Heusler Cu2ZrIn was studied in r²SCAN, where its reflection dip wavelength λ_dip equals 520 nm and its reflectance R(λ_dip) equals 36 %.
La2Rh4GaSn3 (space group P-4m2) was studied in r²SCAN, where its shear modulus equals 27.3 GPa, its Young's modulus E equals 76.1 GPa, its transverse contraction ratio equals 0.39, its density ρ equals 8.75 g/cm³, its incompressibility K equals 120 GPa and its universal anisotropy index A^U equals 0.09.